Q: What does HSEsol give for AgBr2 in I-4, No. 82?
A: The calculated E_gap is 1.1 eV.

Task: estimate the r2SCAN+U result for PbMnF6 in R-3m, No. 166.
Answer: calculated E_gap 3.2 eV

Task: estimate the r2SCAN+U result for LaYMn2O6 in Pmc21.
Answer: formation enthalpy -3.0 eV atom⁻¹

Task: estimate the HSE06 hybrid DFT result for CsPbBiF6 in Cmcm.
Answer: calculated minimum direct band gap 5.28 eV

Task: estimate the r2SCAN+rVV10 result for GdBiCuO4 in I4mm, No. 107.
Answer: volume 13 Å³/atom

Q: What does r2SCAN+rVV10 give for cesium copper trichloride in P-3, No. 147?
A: The formation enthalpy is -1.3 eV atom⁻¹.

Q: What does r2SCAN+rVV10 give for Ca2P2Se6 in P21/c, No. 14?
A: The modulus of elasticity in shear is 20 GPa and the elastic modulus (E) is 50 GPa.

Q: What does r2SCAN+U give for Mn2TiRuO6 in R3, No. 146?
A: The saturation magnetisation μ_0M_s is 0.86 T and the energy change from FM to the most stable non-FM ordering is 24 meV per magnetic atom.

Q: What does PBEsol+DMFT at 600 K, paramagnetic give for Mg3MnO4 in Pm-3m, No. 221 (double counting: following, kelvin: 600)?
A: The paramagnetic DFT+DMFT gap is 3.3 eV, the largest dynamically screened local magnetic moment along a single axis in the paramagnetic phase (DMFT) is 4.8 μB and the maximum instantaneous local moment along a single axis (DMFT) is 4.82 μB.

Q: What does r2SCAN meta-GGA give for HfNiBeB3 in Amm2?
A: The formation enthalpy is -0.4 eV atom⁻¹.

Task: estimate the r2SCAN meta-GGA result for Na2HgCl4 in Imma.
Answer: magnetization M 0.0 μB per atom

Q: What does r2SCAN meta-GGA give for Ac2CuIn in P4/mmm, No. 123?
A: The magnetization M is 0.0 μB per atom.

Task: estimate the r2SCAN meta-GGA result for VMnBC in Cmcm, No. 63.
Answer: volume 9 Å³/atom

Task: estimate the r2SCAN meta-GGA result for CaZnNH in P3m1, No. 156.
Answer: magnetization M 0.0 μB per atom

Task: estimate the r2SCAN+rVV10 result for Co3Mn4S6Br2 in P-4m2, No. 115.
Answer: volume 21 Å³/atom

Task: estimate the BEEF-vdW result for LiCo3Rh4 in P4/mmm, No. 123 (compare: mixture).
Answer: DFT formation energy E_form (BEEF-vdW) 0.025 eV atom⁻¹, standard deviation σ_BEEF of the formation energy E_f 0.065 eV atom⁻¹, spread of ΔE = E − E(competing-phase mixture) 32 meV per atom and proportion of ensemble members predicting it to be more stable than the competing-phase mixture 0.0 %